Calculated properties

Formula  Case  Method  Remark  Energy change from the stoichiometric interface (relative to H2 at 0 K, uncorrected) [eV per H added]
shorted Hf0.5Zr0.5O2-based FeCAP (Pca21 phase, (111) orientation) with Pt(111) electrodes  6 cation planes thick, ordered alloy, fcc Pt strained to fit the film, abrupt single-domain model, polarization counted from cubic fluorite, with 1/2 H added for each outermost cation at its top interface, polarized away from the top interface  LDA on r²SCAN+rVV10 geometries  not checked against measurements; an electrode reconstructed in the reference capacitor; includes any change in the interface's reconstruction  -0.53